{"compound": "Ca5Ag2Bi5", "space_group": "C2/m", "method": "r2SCAN+rVV10", "ΔHf [eV/atom]": -0.7}